## monteponite (CdO)
DFT (LDA) results
remark: doubtful: the average over energy may be far from the value at the Fermi level itself, and can even change the other way
electronic density of states near the Fermi level (within about 0.4 eV): 0.046 states/eV per atom

## Sn₄CuAu₃ (P2/m)
DFT-r2SCAN results
electronic density of states near the Fermi level (within about 0.4 eV): 0.333 states/eV per atom

## InAg (C2/m)
WC results
electronic density of states near the Fermi level (within about 0.4 eV): 0.326 states/eV per atom

## NiCuIn (P3m1)
RPBE results
electronic density of states near the Fermi level (within about 0.4 eV): 0.623 states/eV per atom

## Sn₂CoCuMn₂ (P6̄m2)
DFT-PBEsol results
electronic density of states near the Fermi level (within about 0.4 eV): 0.741 states/eV per atom
electron spin polarization in an energy window around E_F: -35.75 %
largest single-site spin moment (m_max): 3.146 Bohr magnetons

## SnAlZr₆ (Pm3̄)
rev-vdW-DF2 results
electronic density of states near the Fermi level (within about 0.4 eV): 1.233 states/eV per atom

## TiZrGe₂ (Pmn2₁)
DFT-PBE results
electronic density of states near the Fermi level (within about 0.4 eV): 0.410 states/eV per atom

## Pb₂CSn (P3m1)
rSCAN results
electronic density of states near the Fermi level (within about 0.4 eV): 0.464 states/eV per atom